Calculated properties

Within r2SCAN meta-GGA, a C vacancy near the SiO2/4H-SiC interface, with SiO2 on both polar faces (depth 5.8 Å in 4H-SiC from interface 2, C-face (000-1) 4H-SiC/SiO2, 4-fold Si-coordinated site) (remark: one site in one model; a metastable level in HSE06; the same calculation in HSE06 missed its lab check) is found to have an E(0/-1) − EV in terms of the 4H-SiC valence band edge of 2.22 eV and an E(-1/-2) − EV in terms of the 4H-SiC valence band edge of 2.27 eV.